Calculations on CsRb3V4F12 in P63/mmc (face: (1 0 4)) with r2SCAN yield a surface energy of the lowest termination of (104) of 0.45 J/m².